{"compound": "tetragonal hafnia", "system": "(100)-oriented surface, film 3.5 angstroms in thickness", "method": "PBE", "remark": "doubtful: it includes the strain energy of another functional's geometry", "γ_surf [J/m^2]": 0.83}